formula  symmetry  system  theory  substitution energy [eV]
Zr2PdNiCu2In2  No. 115  Ni-site Ag, 1 of 4 replaced  PBEsol  0.6
Mg3Pt4Zn  C2/m  Pb substituting for Mg (next to 8 Pt and 4 Zn), 1 in 12  HSE06  2.1